According to HSE06, Sn₄S₅ (space group P2₁3, No. 198) has a theoretical band gap E_g of 1.79 eV.
At the r²SCAN level, HfB (space group I41/amd) shows a theoretical band gap E_g of 0.00 eV. Measurements on HfB (cubic, Fm-3m) find a band gap of 0 eV (a metal, no gap).
According to HSE06, Cu2B2Se3S (space group C2) has a theoretical band gap E_g of 2.36 eV.
According to HSEsol, CsScSnS4 (space group C2/m) has a theoretical band gap E_g of 1.57 eV.
At the r2SCANh level, ZnBe(CN₂)₂ (space group I-42d, No. 122) shows a theoretical band gap E_g of 4.47 eV.
According to HSE06, c-BN has a theoretical band gap E_g of 5.79 eV. In the lab, BN (F-43m) shows a band gap of 6.4 eV (cubic).
According to HSE06, Rb₂UWSb₂O₁₂ (space group C2/m, No. 12) has a theoretical band gap E_g of 3.52 eV.
At the r2SCANh level, SrBe₄TcO₇ (space group P6₃mc, No. 186) shows a theoretical band gap E_g of 3.23 eV.
At the r2SCANh level, SrBi₂O₄ (space group C2/m, No. 12) shows a theoretical band gap E_g of 3.94 eV.
According to r2SCAN+rVV10, laitakarite (Bi₄Se₂S) has a theoretical band gap E_g of 0.00 eV.
At the HSE06 level, KAu (space group Fm-3m) shows a theoretical band gap E_g of 2.54 eV.
At the r2SCANh level, TeSe (space group P3₁21, No. 152) shows a theoretical band gap E_g of 1.45 eV. Experiment gives Se0.5Te0.5 (alloy, P3121) an optical gap of 0.75 eV (approximate, nominal composition, optical absorption).
According to HSE06, WAlP2S (space group P-3m1) has a theoretical band gap E_g of 1.05 eV.
According to HSE06, CsRb₄Li₄Mg₆H₇F₁₄ (space group Cmmm, No. 65) has a theoretical band gap E_g of 6.33 eV.
At the HSE06 level, TlAgGeTe₃ (space group P4/mcc, No. 124) shows a theoretical band gap E_g of 0.90 eV.
According to r²SCAN, Ga₂Sn₂O₇ (space group I4/m, No. 87) has a theoretical band gap E_g of 2.39 eV.